At the PBEsol + non-self-consistent spin-orbit coupling on rescaled r2SCAN geometries level, a free-standing 2.92 nm thick (110) film of PtAl2 (space group Fm-3m) (14 atomic layers) shows a density of states at the Fermi level of 0.391 states/(eV atom).